r2SCAN on HSE06 geometries run on wurtzite zinc oxide, Pd_Zn, charge +2, spin 1, about C3v symmetry, nucleus: Pd with 5 O at 1.99 to 2.01 Å, part of the defect and with the most spin (remark: transition-metal guests' couplings missed their lab check; the orbital term is left out, and may be large) finished: axial term (A∥ − a)/2 of the hyperfine interaction with the palladium-105 nucleus = 27.3 MHz
DD-PBE0 on HSE06 geometries run on C [Fd-3m], Pd on C's site, charge -1, spin 3/2, about Td symmetry, nucleus: Pd with 12 C at 1.87 to 2.58 Å, part of the defect and with the most spin (remark: transition-metal guests' couplings missed their lab check; the orbital term is left out, and may be large) finished: axial term (A∥ − a)/2 of the hyperfine interaction with the palladium-105 nucleus = 0.00 MHz